DFT results

Q: What does rev-vdW-DF2 give for the elementary step cyclo[C(CH2CH3)(SiI)CHCHCHCH]* → (EtCp)* + SiI* on Ni/Si-terminated (010) NiSi in the b < a < c axis convention (remark: this method missed its lab check)?
A: The forward barrier E_a,fwd, referenced to the adsorbed reactant is 1.16 eV.

Task: estimate the RPBE//rev-vdW-DF2 result for *HCOOH → *CHOH + *O on CO*-precovered Mo(321), 9.0 CO* nm⁻² (cell cross-section 1.11 nm^2) (remark: the surface itself rearranges; the layer has a lower arrangement that the search missed; the barrier may be too high, as the path starts above the reactants' lowest state; the layer rearranges into a higher form than its reference, and a lower one may exist; the search may have missed a lower arrangement of the layer).
Answer: forward barrier E_a,fwd, referenced to the adsorbed reactant 0.29 eV

Task: estimate the rev-vdW-DF2 result for the reaction AlCpCl2* → AlCpCl* + Cl* on Al/Cu-terminated θ-CuAl2(101) (remark: this method missed its lab check).
Answer: forward barrier E_a,fwd, referenced to the adsorbed reactant 0.09 eV and apparent activation energy relative to the gas-phase reactant -1.58 eV

Q: What does RPBE//rev-vdW-DF2 give for the CHOH* fragmentation step giving CH* + OH* on a HfN(100) slab with an Hf/N mixed termination?
A: The forward barrier E_a,fwd, referenced to the adsorbed reactant is 0.48 eV.

Task: estimate the rev-vdW-DF2 result for MoOCl4* → MoOCl3* + Cl* over Si-terminated tetragonal MoSi2(112) in the presence of 6.5 CH3 per nm² (cell cross-section 1.24 nm^2) (remark: this method missed its lab check on clean surfaces' barriers; the surface itself rearranges; the layer rearranges into a higher form than its reference, and a lower one may exist; an adsorbed state may be short-lived; the layer has a lower arrangement that the search missed; the barrier may be too high, as the path starts above the reactants' lowest state; may include a further rebuilding of the surface).
Answer: forward barrier E_a,fwd, referenced to the adsorbed reactant 0.60 eV

Task: estimate the rev-vdW-DF2 result for the CCHCHCC* → CHCHC* + C2* step on the ScSi(010) slab with Sc and Si in its terminating layer (bulk axis order c < a < b) (remark: this method missed its lab check).
Answer: forward barrier E_a,fwd, referenced to the adsorbed reactant 0.96 eV

Task: estimate the RPBE//rev-vdW-DF2 result for the reaction Al(N(CH3)2)(dmap)* → Al(N(CH3)2)* + dmap* on Al/Cu-terminated η2-CuAl(001) (axes b < c < a) (dmap: 1-dimethylamino-2-propoxide).
Answer: forward barrier E_a,fwd, referenced to the adsorbed reactant 1.56 eV

Task: estimate the RPBE//rev-vdW-DF2 result for Ir(acac)(CO)2* → Ir(CH3C(O)CC(CH3)O)(CO)2* + H* on Ir(111) with 11.2 preadsorbed Al atoms per nm² (1.61 nm² cell, acac: acetylacetonate) (remark: the surface itself rearranges; a bond is so stretched that an adsorbate may be little more than its pieces; the layer rearranges into a higher form than its reference, and a lower one may exist; it may split as it lands; the barrier may be far too high, as the path may not begin at the reactant's lowest pose; the search may have missed a lower arrangement of the layer; the barrier may be too low, as DFT didn't follow the whole path).
Answer: forward barrier E_a,fwd, referenced to the adsorbed reactant 1.74 eV

Q: What does r2SCAN+rVV10//rev-vdW-DF2 give for the reaction Co(acac)2* → Co(CH3C(O)CC(CH3)O)(acac)* + H* on Co/Si-terminated CoSi2(110) (acac: acetylacetonate) (remark: the same calculation in rev-vdW-DF2 missed its lab check; may be bound too weakly, as this method favours another spin)?
A: The forward barrier E_a,fwd, referenced to the adsorbed reactant is 1.43 eV and the apparent activation energy relative to the gas-phase reactant is -1.80 eV.

Q: What does rev-vdW-DF2 give for the reaction SiH3* → SiH2* + H* on Si-terminated HfSi(210) (axes b < c < a) (remark: this method missed its lab check)?
A: The forward barrier E_a,fwd, referenced to the adsorbed reactant is 0.23 eV.

Q: What does r2SCAN+rVV10//rev-vdW-DF2 give for the dissociation of adsorbed SiH3CH3 into adsorbed SiH2CH3 and H on the Si-terminated C54-TiSi2(111) surface precovered with 3.7 N(CH3)2/nm² (cell cross-section 1.36 nm^2) (remark: the same calculation in rev-vdW-DF2 missed its lab check on clean surfaces' barriers; the barrier may be too high, as the path starts above the reactants' lowest state; the layer rearranges into a higher form than its reference, and a lower one may exist)?
A: The forward barrier E_a,fwd, referenced to the adsorbed reactant is 0.74 eV, the reverse activation barrier from the separately adsorbed products is 0.96 eV and the apparent activation energy relative to the gas-phase reactant is 0.45 eV.

Q: What does rev-vdW-DF2 give for the reaction AlH(CH3)2* → Al(CH3)2* + H* on Al-terminated RuAl(100) precovered with 1.9 tmm per nm² (1.07 nm² cell, tmm: trimethylenemethane) (remark: this method missed its lab check on clean surfaces' barriers)?
A: The forward barrier E_a,fwd, referenced to the adsorbed reactant is 1.44 eV, the reverse activation barrier from the separately adsorbed products is 0.66 eV, the apparent activation energy relative to the gas-phase reactant is -0.56 eV and the ΔE_TS relative to the clean surface (gas-phase reference for both) is 0.35 eV.

Task: estimate the rev-vdW-DF2 result for the reaction Rh(acac)(cod)* → Rh(cod)* + acac* on Rh(211) precovered with 11.2 B per nm² (1.78 nm² cell, acac: acetylacetonate, cod: 1,5-cyclooctadiene) (remark: this method missed its lab check on clean surfaces' barriers; the surface itself rearranges).
Answer: forward barrier E_a,fwd, referenced to the adsorbed reactant 0.35 eV

Task: estimate the RPBE//rev-vdW-DF2 result for the reaction Ti(CH3CH(CH3)O)2N* → Ti(CH3CH(CH3)O)N* + CH3CH(CH3)O* on N/Ti-terminated TiN(100).
Answer: forward barrier E_a,fwd, referenced to the adsorbed reactant 1.84 eV

Task: estimate the r2SCAN+rVV10//rev-vdW-DF2 result for the reaction Ru(C2H5)Cp(CO)2* → Ru(CH3CH)Cp(CO)2* + H* on Ru(10-15) precovered with 11.8 H per nm² (cell cross-section 1.69 nm^2) (remark: the same calculation in rev-vdW-DF2 missed its lab check on clean surfaces' barriers; the top lies below the separated reactants or products).
Answer: forward barrier E_a,fwd, referenced to the adsorbed reactant -0.04 eV and apparent activation energy relative to the gas-phase reactant -2.63 eV

Q: What does rev-vdW-DF2 give for H2(ads) → 2 H(ads) on Al-terminated Al3Ti(110), Cl precoverage 11.4 nm⁻² (cell cross-section 1.4 nm^2) (remark: this method missed its lab check on clean surfaces' barriers; the surface itself rearranges; an adsorbed state may be short-lived; the layer has a lower arrangement that the search missed; the barrier may be far too high, as the path may not begin at the reactant's lowest pose; may include a further rebuilding of the surface; a lower path may have been missed; DFT didn't follow the whole path)?
A: The forward barrier E_a,fwd, referenced to the adsorbed reactant is 0.76 eV.

Task: estimate the rev-vdW-DF2 result for the reaction RuCl4* → RuCl3* + Cl* on Ru/Si-terminated CsCl-type RuSi(110) precovered with 7.2 CH3 per nm² (0.97 nm² cell) (remark: this method missed its lab check on clean surfaces' barriers; the surface itself rearranges; the layer rearranges into a higher form than its reference, and a lower one may exist; the saddle has no imaginary mode on a rigid slab).
Answer: forward barrier E_a,fwd, referenced to the adsorbed reactant 0.77 eV

Q: What does RPBE//rev-vdW-DF2 give for the elementary step Al(C2H5)Br* → AlBr* + C2H5* on the Al-terminated D0₂₃-ZrAl3(110) slab?
A: The forward barrier E_a,fwd, referenced to the adsorbed reactant is 0.48 eV.

Q: What does r2SCAN+rVV10//rev-vdW-DF2 give for the elementary step Rh(CH2CHCH2)(CO)2* → Rh(CH2CHCH2)(CO)* + CO* on RhAl(110) (Al/Rh termination) precovered with 2.0 CH3CH(CH2)CH3 per nm² (cell cross-section 1.01 nm^2) (remark: the same calculation in rev-vdW-DF2 missed its lab check on clean surfaces' barriers; the layer rearranges into a higher form than its reference, and a lower one may exist)?
A: The forward barrier E_a,fwd, referenced to the adsorbed reactant is 0.38 eV, the apparent activation energy relative to the gas-phase reactant is -3.15 eV and the ΔE_TS relative to the clean surface (gas-phase reference for both) is -0.09 eV.

Q: What does RPBE//rev-vdW-DF2 give for the dissociation of SiH2I2* into SiH2I* and I* on the Si-terminated NbSi2(10-12) surface precovered with 13.7 Si atoms/nm² (cell cross-section 1.53 nm^2) (remark: the layer has a lower arrangement that the search missed; the reactant is unbound in this method, so this means little)?
A: The forward barrier E_a,fwd, referenced to the adsorbed reactant is 0.43 eV.

Q: What does rev-vdW-DF2 give for the reaction SiH3Cl* → SiH3* + Cl* on Si-terminated IrSi(011) (axes b < a < c) precovered with 8.9 Cl per nm² (cell cross-section 1.57 nm^2) (remark: this method missed its lab check on clean surfaces' barriers; the layer rearranges into a higher form than its reference, and a lower one may exist)?
A: The forward barrier E_a,fwd, referenced to the adsorbed reactant is 1.74 eV, the reverse activation barrier from the separately adsorbed products is 2.30 eV and the apparent activation energy relative to the gas-phase reactant is 1.48 eV.

Task: estimate the rev-vdW-DF2 result for the splitting of SiH3SiH2* into SiH3* and SiH2* on the silicon-terminated (110) face of Mo3Si already carrying 5.9 adsorbed oxygen atoms per square nanometer (cell cross-section 1.35 nm^2) (remark: this method missed its lab check on clean surfaces' barriers; the layer rearranges into a higher form than its reference, and a lower one may exist; an adsorbate has partly split).
Answer: forward barrier E_a,fwd, referenced to the adsorbed reactant 0.39 eV

Task: estimate the RPBE//rev-vdW-DF2 result for the reaction Pt(CH3)2(CO)2* → Pt(CH3)(CO)2* + CH3* on Si-terminated PtSi(011) (axes b < a < c) precovered with 3.8 N(CH3)2 per nm² (cell cross-section 1.58 nm^2) (remark: the reactant is unbound in this method, so this means little).
Answer: forward barrier E_a,fwd, referenced to the adsorbed reactant 0.50 eV

Q: What does RPBE//rev-vdW-DF2 give for SiH3Cl(ads) → SiH2Cl(ads) + H(ads) on Ni-terminated δ-Ni2Si(100) (axes b < a < c), Si-precovered at 13.4 nm⁻² (cell cross-section 1.05 nm^2) (remark: the surface itself rearranges; the reactant is unbound in this method, so this means little)?
A: The forward barrier E_a,fwd, referenced to the adsorbed reactant is 0.66 eV.